In3Al5P8 (R3m), neutral P vacancy (site 3 of 8), 48-atom cell
functional: r2SCAN+D3(BJ)
remark: doubtful
calculated maximum bandgap in the neighbourhood of the Fermi energy: 0.499 eV

Pd2Te3(11-20) slab (R-3m), slab thickness = 6.0 Å
functional: r2SCAN
specific surface energy: 0.55 J m-2

Hf2Ti2VSe10, As substituting for Se (As_Se) (next to 1 Hf and 2 Ti) in a sheet, 5% As doping
functional: rMS-RPBEl
electronic DOS in a window of about ±0.4 eV centered on the Fermi energy: 0.269 states/eV per atom

YSc2GaN (P4/mmm), neutral O interstitial, 30-atom cell, from the pure elements
functional: r2SCAN
ΔEf: -4.40 eV

RuIr5Ga4(101) slab (P4/mmm), slab thickness = 11.2 Å
functional: v2-sregTM
electronic DOS in a window of about ±0.2 eV centered on the Fermi energy: 0.603 states/eV per atom

Ag3SeF2 (Immm)
functional: TM
remark: doubtful: it includes the strain energy of another functional's geometry
E_f: -0.72 eV atom⁻¹

BaVF6(11-20) slab (R-3m), slab thickness = 11.1 Å
functional: HSE06
ionization energy: 8.09 eV

Ag5F4Br(100) slab (I4/m), slab thickness = 7.8 Å
functional: HSE06
remark: doubtful: the cells may differ in a second way, such as a distortion that only some of them made, so their differences needn't come from the stated change
ionization energy: 6.38 eV